| Crystal | Symmetry | Method | Result | lab value |
|---|---|---|---|---|
| Bi6TiO8(PO4)2 | C2 | hybrid DFT (HSE06) | computed E_g^dir 4.07 eV | - |
| Al4V2O9 | P-3c1 | hybrid DFT (HSE06) | computed E_g^dir 2.62 eV | - |
| Ba2LuBiO6 | R-3 | hybrid DFT (HSE06) | computed E_g^dir 3.52 eV | - |
| Cu3In2GaSe6 | C2 | hybrid DFT (HSE06) | computed E_g^dir 0.99 eV | - |
| wurtzite ZnO | P63mc | B3LYP | computed E_g^dir 2.78 eV; crystallographic density D_x 5.51 g/cm³; energy relative to competing phases -1030 meV atom⁻¹ | band gap 3.2 eV (300 K), density 5.6 g/cm³ (zincite, synthetic) |
| PbZn2O4 | Imma | hybrid DFT (HSE06) | computed E_g^dir 1.80 eV; computed electronic band gap E_g with SOC included 1.82 eV; crystallographic density D_x 7.76 g/cm³; energy relative to competing phases 35 meV atom⁻¹ | - |
| Si2Se | Cmcm | B3LYP | computed E_g^dir 1.31 eV; computed electronic band gap E_g with SOC included 1.30 eV; crystallographic density D_x 2.11 g/cm³; energy relative to competing phases 66 meV atom⁻¹ | - |
| KHg(OCN)3 | Pnma | hybrid DFT (HSE06) | computed E_g^dir 4.93 eV; computed electronic band gap E_g with SOC included 4.84 eV; crystallographic density D_x 3.15 g/cm³; energy relative to competing phases 215 meV atom⁻¹ | - |
| Bi3ScMo2O12 | C2/c | hybrid DFT (HSE06) | computed E_g^dir 3.91 eV; computed electronic band gap E_g with SOC included 3.71 eV | - |
| Ga2SiSe | I-42d | hybrid DFT (HSE06) | computed E_g^dir 1.78 eV; computed electronic band gap E_g with SOC included 1.65 eV; crystallographic density D_x 4.38 g/cm³; energy relative to competing phases 43 meV atom⁻¹ | - |
| LiScGe2O6 | P21/c | hybrid DFT (HSE06) | computed E_g^dir 5.70 eV | - |
| Ca3Al2O6 | R3 | PBE0 | computed E_g^dir 5.95 eV; crystallographic density D_x 2.95 g/cm³; energy relative to competing phases 54 meV atom⁻¹ | Ca3Al2O6 (cubic, Pa-3): density 3.038 g/cm³ (298 K) |
| PbIn2S4 | Pnma | hybrid DFT (HSE06) | computed E_g^dir 2.46 eV | - |
| Ga2GeTe | I-42d | r2SCANh | computed E_g^dir 1.18 eV; crystallographic density D_x 5.35 g/cm³; energy relative to competing phases -23 meV atom⁻¹ | - |
| chalcopyrite LiInSe2 | I-42d | hybrid DFT (HSE06) | computed E_g^dir 2.57 eV; computed electronic band gap E_g with SOC included 2.45 eV | LiInSe2 (Pna21): band gap 2.86 eV |
| Al2GeSe | P-4m2 | hybrid DFT (HSE06) | computed E_g^dir 1.21 eV; crystallographic density D_x 3.58 g/cm³; energy relative to competing phases 26 meV atom⁻¹ | - |
| IrP3O9 | P-1 | hybrid DFT (HSE06) | computed E_g^dir 4.34 eV; crystallographic density D_x 3.81 g/cm³; energy relative to competing phases -68 meV atom⁻¹ | - |
| MgZnTe2 | P-4m2 | hybrid DFT (HSE06) | computed E_g^dir 2.55 eV; computed electronic band gap E_g with SOC included 2.25 eV | - |
| NaInS2 | R-3m | hybrid DFT (HSE06) | computed E_g^dir 3.04 eV | - |
| Sr2H2Te | I4/mmm | hybrid DFT (HSE06) | computed E_g^dir 2.67 eV; computed electronic band gap E_g with SOC included 2.36 eV | - |
| SrCaSi | Pnma | hybrid DFT (HSE06) | computed E_g^dir 0.81 eV; computed electronic band gap E_g with SOC included 0.80 eV | - |
| BaCrF5 | P212121 | hybrid DFT (HSE06) | computed E_g^dir 5.85 eV; computed electronic band gap E_g with SOC included 5.84 eV | - |
| K3GaP2 | Ibam | hybrid DFT (HSE06) | computed E_g^dir 1.53 eV; computed electronic band gap E_g with SOC included 1.53 eV; crystallographic density D_x 2.34 g/cm³; energy relative to competing phases 12 meV atom⁻¹ | - |
| ZnGa2S4 | P-3m1 | HSE06+D3 | computed E_g^dir 1.64 eV; crystallographic density D_x 4.01 g/cm³; energy relative to competing phases 156 meV atom⁻¹ | ZnGa2S4 (defect chalcopyrite (uncertain)): density 3.8 g/cm³ |